Computed values

Q: What does HSE06//r2SCAN+rVV10 give for a β-Si3N4(10-10) slab, initially clean, following replacement of nitrogen by chlorine (2.3 N nm⁻², 3 Cl for each) (1.32 nm² supercell) (remark: a rebuilt layer, which a real surface needn't reach)?
A: The lowest unoccupied level of the slab's upper half (relative to vacuum) is -2.21 eV.

Q: What does r2SCAN+rVV10 give for MgO(111) pre-hydroxylated to 13.1 bridging OH/nm², with 9.8 OH/nm² subsequently displaced by Cl (0.92 nm² supercell) (remark: a rebuilt layer, which a real surface needn't reach)?
A: The lowest unoccupied level of the slab's upper half (relative to vacuum) is -2.09 eV.